Calculated properties

formula  case  theory  remark  result
germanium-doped P6₃mc ZnO with 2.08% substitution on the zinc sublattice (8.8×10²⁰ dopant atoms/cm³)  periodic array of neutral dopants, at the undoped r2SCAN lattice, site symmetry 3m, no spin-orbit coupling  LAK on r2SCAN geometries  not checked against measurements  ΔE_VBM (doped minus undoped, host cores aligned) -0.020 eV; Bloch spectral weight of the VB edge 89 %; Ge contribution to the valence band maximum 0.0 %; change in CBM energy due to doping, with the host atom cores as reference -0.142 eV; CBM spectral weight 96 %; Ge share of the CB edge 2.8 %
Mo atom inserted into amorphous ZrO2  charge +1, Fermi level at mid-gap, mean over cells' lowest sites  HSE06 on r2SCAN geometries  not checked against measurements; a learned potential made the glass; charge or spin leaves the guest in some cells  solution energy relative to a free molybdenum atom -3.55 eV
interstitial H near the interface of orthorhombic Hf0.5Zr0.5O2(100) on amorphous Al2O3  3.6 Å into the amorphous Al2O3 from interface 1, bonded to 1 O at charge +1, bonded to 2 Al at charge -1  r2SCAN meta-GGA  one site in one model; a metastable level in HSE06; the same calculation in HSE06 missed its lab check  thermodynamic transition level (0/-1) with respect to the valence band maximum of orthorhombic Hf0.5Zr0.5O2 1.74 eV
cubic GaAs  Na incorporated on the Ga sublattice, in its lowest form at each charge  DD-r2SCAN  -  isotropic elastic dipole in charge state -2 with the Fermi level at the VBM (positive for lattice expansion) 6.7 eV